Crystal; Symmetry; Theory; Remark; Crystallographic density D_x [g/cm³]; experimental value
BiMnRhO6; P42nm; r2SCAN+U; -; 7.52; -
LaCuAs2; Fmm2; r²SCAN; -; 6.98; -
SrBiF5; C2/c; r²SCAN; -; 6.44; -
YPdCuSn2; I-4m2; r²SCAN; -; 7.78; -
LaIn2Sb2; Cmcm; r2SCAN+rVV10; -; 6.99; -
Ba2SrCa3; Cmmm; r²SCAN; -; 2.53; -
YCoRh; Imma; r²SCAN; -; 8.26; -
Y3Rh8Pd; R3m; r²SCAN; -; 9.71; -
YRh2Ir; R-3m; r²SCAN; -; 11.7; -
GaPO4; R-3; r²SCAN; -; 1.94; GaPO4 (P3121): density = 3570 kg/m³
BaAu3As; I4mm; r²SCAN; -; 11.3; -
Ag4Zn2Ga5; C2/m; r²SCAN; -; 8.25; -
Pb5V3O12F; P63/m; r²SCAN; -; 6.95; -
Ba2PdPt3Sn4; P-4m2; r²SCAN; -; 9.85; -
C5H6O7U; P21; r2SCAN+rVV10; -; 3.45; -
Mg6PdZn5; P2/m; r²SCAN; -; 4.72; -
CeAmZr2O7; Imma; r2SCAN+U; -; 7.33; -
NaNbO3; Pna21; r²SCAN; -; 4.60; NaNbO3 (orthorhombic, Pbcm): density = 4.55 g/cm³
UIr2Ge2; P4/nmm; r²SCAN; -; 14.2; -
Ba5As2; C2/c; r2SCAN+rVV10; -; 4.73; -
La3TiO6; Cmc21; r2SCAN+U; -; 5.76; -
Sr2Ca8Zn; C2/m; r²SCAN; -; 2.01; -
Fe3AlGe; R-3m; r²SCAN; elastically unstable; 6.48; -
TaMo2O6; P42nm; r2SCAN+U; -; 7.30; -
BaLaAuTeSe2; Cmcm; r2SCAN+rVV10; elastically unstable; 6.81; -
scheelite CeNbO4; -; r2SCAN+U; elastically unstable; 5.94; -
CoGeOS; P21/m; r2SCAN+rVV10; elastically unstable; 4.37; -
Sr2MgAu4Sn3; P-4m2; r²SCAN; -; 9.06; -
tau-boride Ti2Co21B6; -; r²SCAN; -; 8.22; -
La2NiIr3Sn4; P-4m2; r²SCAN; -; 10.6; -
double perovskite Sr2FeIrO6; C2/m; r2SCAN+U; -; 7.08; -
In2Ta3Se6; P-6m2; r2SCAN+rVV10; -; 8.35; -